| Formula | Space group | System | Method | Result |
|---|---|---|---|---|
| Hf4N2Si | Cmcm | - | G₀W₀@r²SCAN | G0W0 quasiparticle lifetime of electrons 2 eV above the Fermi level 8.4 fs; hot-electron inelastic mean free path at 2 eV calculated with G0W0 3.1 nm; hot-electron inelastic mean free path at 5 eV calculated with G0W0 0.7 nm; τh at 2 eV (G₀W₀) 5.7 fs; hole IMFP at 2 eV (G0W0) 1.5 nm |
| CsCl-type ScZn | - | wavelength: 555, thickness: 200 | GGA-PBEsol | b* component in CIE L*a*b* color space -1; chroma 2; total solar absorptance of a smooth, flat surface 48 %; daylight transmittance at a film thickness of 200 nm 0.00 %; hyperbolic window width ΔE 0.00 eV; polarization contrast in reflectance at 555 nm 0 points |
| Ga4MgPt | Cmcm | - | r²SCAN+rVV10 | heat of formation -0.37 eV atom⁻¹ |
| Ra3Y4O9 | R32 | - | r²SCAN | computed band gap Eg 3.58 eV |
| Ba3Ga3N5 | C2/c | - | r²SCAN | heat of formation -0.70 eV atom⁻¹ |
| S10SbTa2 | P2_12_12 | - | r²SCAN+D4 | heat of formation -0.54 eV atom⁻¹ |
| BBrMg2N2 | C2/c | - | r²SCAN's bands fitted to HSE06's (with spin-orbit coupling) | bandgap of the input band structure (HSE06 with SOC) 4.62 eV |
| KO3Pd2 | R-3m | - | HSE | computed minimum direct energy gap 2.10 eV |
| Si3As4 | P-43m | - | r²SCAN+rVV10 | lattice contribution to the thermal conductivity at room temperature, maximized over direction (Boltzmann equation, r2SCAN functional) 20.46 W m-1 K-1 |
| ScRh2Sn2 | P4/nmm | - | r²SCAN | total magnetic moment per atom 0.00 μB per atom |
| Lu2MgS4 | Pnma | (210) facet | r²SCAN | specific surface energy 0.82 J/m^2 |
| La7Ni3 | P63mc | - | GGA-PBEsol | heat of formation -0.20 eV atom⁻¹ |